hybrid DFT (HSE06) run on CsRhUS3 in Cmcm finished: calculated energy gap = 0.00 eV
hybrid DFT (HSE06) run on CeIrSiH in P4/nmm finished: calculated energy gap = 0.00 eV
hybrid DFT (HSE06) run on BaCaSn₂O₆ in Pmc2₁, orthorhombic finished: calculated energy gap = 3.33 eV
GW (G0W0 from r²SCAN) run on Sb₂OSe₂ in C2/m, monoclinic finished: calculated energy gap = 1.59 eV
hybrid DFT (HSE06) run on KPuCl₅ in C2/c, monoclinic finished: calculated energy gap = 2.52 eV
DFT (r2SCAN) run on NbW₂Cr in F4̄3m, cubic finished: calculated energy gap = 0.00 eV
DFT (r2SCAN) run on orthorhombic Ru₂Si₃ finished: calculated energy gap = 0.66 eV [expt.: band gap 0.7 eV (orthorhombic, resistivity vs temperature)]
hybrid DFT (HSE06) run on InZrTe in I4/mmm, tetragonal finished: calculated energy gap = 0.00 eV